First-principles data

Crystal	Space group	Method	Remark	ΔH_mix relative to Sc2AsSe (R-3m) and Sc2PSe (R-3m) [meV atom⁻¹]
Sc8AsP3Se4	R-3m	r2SCAN+D3(BJ)	doubtful: it includes the strain energy of another functional's geometry	1.668